Mg3TiRh4 (P4/mmm, tetragonal) / r2SCAN / average DOS within approximately ±0.2 eV of the Fermi level 0.366 states/eV per atom
BaAgO2 (Cmcm, orthorhombic), same cell size and shape as BaRhO2 / mBEEF / average DOS within approximately ±0.2 eV of the Fermi level 0.577 states/eV per atom
Rh7Ga (Fm-3m) / r2SCAN / average DOS within approximately ±0.2 eV of the Fermi level 1.000 states/eV per atom
Ir7Cd (Fm-3m, cubic), same cell size and shape as Ir7In / r2SCAN (remark: doubtful) / average DOS within approximately ±0.2 eV of the Fermi level 0.727 states/eV per atom
WCu2Al (P4mm, tetragonal) / LDA / average DOS within approximately ±0.2 eV of the Fermi level 0.363 states/eV per atom / average vF 5.402 10⁵ m/s
VNb4N5 (P-6m2) / mBEEF / average DOS within approximately ±0.2 eV of the Fermi level 0.118 states/eV per atom
Pb4MgSe4Te (Imm2, orthorhombic), same cell size and shape as Hg4MgSe4Te / PBEsol / average DOS within approximately ±0.2 eV of the Fermi level 0.134 states/eV per atom
TaV2Mo3 (Cmmm, orthorhombic) / LDA / average DOS within approximately ±0.2 eV of the Fermi level 0.656 states/eV per atom
CoCuPt8 (Cmmm, orthorhombic) / PBEsol+SOC / average DOS within approximately ±0.2 eV of the Fermi level 1.499 states/eV per atom / maximum atom-resolved spin moment 1.874 μ_B / maximum absolute m_orb over all atomic sites 0.084 μ_B
hafnium ditelluride (I4/mmm, tetragonal) / r2SCAN+rVV10 / average DOS within approximately ±0.2 eV of the Fermi level 1.007 states/eV per atom
Ca2PtGaO6 (R-3, rhombohedral), under 8 GPa / r2SCAN-L / average DOS within approximately ±0.2 eV of the Fermi level 0.520 states/eV per atom
ruthenium(IV) oxide (P42/mnm, tetragonal), (110)-plane biaxial strain: +3% / r2SCAN / average DOS within approximately ±0.2 eV of the Fermi level 0.529 states/eV per atom / strain energy Es 37.50 meV per atom / direction-averaged in-plane stress σip (positive for tension) 18.12 GPa
scandium dioxide (P-1, triclinic) / r2SCAN / average DOS within approximately ±0.2 eV of the Fermi level 0.317 states/eV per atom
tantalum disulfide (R-3m, rhombohedral), shear strain of +4.5% between the [11-20] and [1-100] directions / rVV10 / average DOS within approximately ±0.2 eV of the Fermi level 0.540 states/eV per atom / average vF 5.025 10⁵ m/s / strain energy Es 7.260 meV per atom / τ_shear 2.561 GPa
Mo4Cu3Pt (Fmm2, orthorhombic) / r2SCAN / average DOS within approximately ±0.2 eV of the Fermi level 0.642 states/eV per atom
Pd2RhAl (P4/mmm, tetragonal) / r2SCAN+SOC / average DOS within approximately ±0.2 eV of the Fermi level 0.906 states/eV per atom
L12-ordered Ni3Co, (001)-plane biaxial strain: +2.4% / r2SCAN (remark: doubtful: the cells may be in different spin or electronic states, so their differences needn't come from the stated change) / average DOS within approximately ±0.2 eV of the Fermi level 1.097 states/eV per atom / average vF 2.850 10⁵ m/s / degree of spin polarisation around EF -75.30 % / maximum atom-resolved spin moment 2.058 μ_B / strain energy Es 1.340 meV per atom / direction-averaged in-plane stress σip (positive for tension) 2.007 GPa [measured: unstrained Ni3Co (Fm-3m): ordered moment 1.9 μB (for Co, neutron diffraction)]
LaNiZnGe2 (I-4m2, tetragonal) / r2SCAN / average DOS within approximately ±0.2 eV of the Fermi level 0.285 states/eV per atom / direction-averaged Drude plasma frequency 3.905 eV / bare in-plane plasma frequency ωp,ab 4.124 eV / ħω_p,c 3.424 eV / ⟨ρλ⟩ (orientational average) 20.34 10⁻¹⁶ Ω m² / bulk resistivity × MFP, basal plane 19.30 10⁻¹⁶ Ω m²
Hf2WN3 (Immm) / rev-vdW-DF2 / average DOS within approximately ±0.2 eV of the Fermi level 0.333 states/eV per atom
SrAuZnGa2 (I-4m2, tetragonal) / HSE06 / average DOS within approximately ±0.2 eV of the Fermi level 0.375 states/eV per atom
PdPt5Fe2 (I4/mmm) / WC (remark: not the ground state) / average DOS within approximately ±0.2 eV of the Fermi level 1.127 states/eV per atom / degree of spin polarisation around EF -40.28 % / maximum atom-resolved spin moment 3.267 μ_B
ZrV3C4 (Pm-3m, cubic), same cell size and shape as TaV3C4 / r2SCAN / average DOS within approximately ±0.2 eV of the Fermi level 0.511 states/eV per atom
ZrNb2CN2 (Imm2, orthorhombic) / r2SCAN+rVV10 / average DOS within approximately ±0.2 eV of the Fermi level 0.312 states/eV per atom
WRuIr2 (I-4m2) / PBEsol+SOC / average DOS within approximately ±0.2 eV of the Fermi level 0.749 states/eV per atom
In3Al2N4As (R3m, rhombohedral) / r2SCAN (remark: doubtful) / average DOS within approximately ±0.2 eV of the Fermi level 0.054 states/eV per atom
Mg2ZrAu4Ge (P4/mmm) / rVV10 / average DOS within approximately ±0.2 eV of the Fermi level 0.480 states/eV per atom
CaCd2GeSi (I4mm, tetragonal) / OFR2 / average DOS within approximately ±0.2 eV of the Fermi level 0.390 states/eV per atom
ScGe (Cmcm) / HSE06 / average DOS within approximately ±0.2 eV of the Fermi level 0.386 states/eV per atom / average vF 5.913 10⁵ m/s
Sr2AlIn3 (Cm, monoclinic) / optB88-vdW / average DOS within approximately ±0.2 eV of the Fermi level 0.344 states/eV per atom
LaYPd2Ga2 (P-3m1, trigonal) / LDA / average DOS within approximately ±0.2 eV of the Fermi level 0.810 states/eV per atom
Zr2VMo (Fm-3m) / PBEsol (remark: not the ground state) / average DOS within approximately ±0.2 eV of the Fermi level 1.314 states/eV per atom / average vF 3.782 10⁵ m/s / degree of spin polarisation around EF -14.99 % / maximum atom-resolved spin moment 1.796 μ_B
Nb3Co (Fm-3m) / LDA / average DOS within approximately ±0.2 eV of the Fermi level 0.837 states/eV per atom / average vF 3.157 10⁵ m/s / polycrystalline shear modulus in the Voigt-Reuss-Hill approximation 83.70 GPa / VRH Young's modulus 222.2 GPa / elastic stiffness constant C11 355.2 GPa / elastic stiffness constant C12 144.2 GPa